First-principles data

| formula | symmetry | method | remark | result |
|---|---|---|---|---|
| Bi3Mn2SbSeS7 | Cm, #8 | r2SCAN+rVV10 | - | highest magnetic moment on any atom 4.32 Bohr magnetons; Js 0.00 T; energy of the lowest non-ferromagnetic order relative to the ferromagnetic state -16 meV per magnetic atom |
| BaLa2NiO5 | P-421m | r2SCAN+U | - | highest magnetic moment on any atom 1.61 Bohr magnetons; Js 0.00 T; energy of the lowest non-ferromagnetic order relative to the ferromagnetic state -122 meV per magnetic atom |
| Sr7In | Pnma, #62 | r2SCAN | - | highest magnetic moment on any atom 0.23 Bohr magnetons; Js 0.02 T; abs(P(EF)) 36 % |
| Co4Sc3Cr2V3O16 | P21, #4 | r2SCAN | - | highest magnetic moment on any atom 2.42 Bohr magnetons; energy of the lowest non-ferromagnetic order relative to the ferromagnetic state -82 meV per magnetic atom |
| Co9ZnGe2 | P63/mmc, #194 | r2SCAN | - | highest magnetic moment on any atom 1.84 Bohr magnetons; Js 1.24 T; abs(P(EF)) 31 %; energy of the lowest non-ferromagnetic order relative to the ferromagnetic state 34 meV per magnetic atom |
| Rb6IrAu5Sb4 | P2/m, #10 | r2SCAN+rVV10 | - | highest magnetic moment on any atom 0.88 Bohr magnetons; Js 0.00 T; energy of the lowest non-ferromagnetic order relative to the ferromagnetic state -6 meV per magnetic atom |
| La7O8Te2 | I4mm, #107 | r2SCAN+D4 | the magnetic order is undecided | highest magnetic moment on any atom 0.05 Bohr magnetons; Js 0.02 T; abs(P(EF)) 2 % |
| Mn3Co3Bi2 | P-6m2, #187 | r2SCAN | - | highest magnetic moment on any atom 3.92 Bohr magnetons; Js 0.00 T; abs(P(EF)) 0.00 %; energy of the lowest non-ferromagnetic order relative to the ferromagnetic state -12 meV per magnetic atom |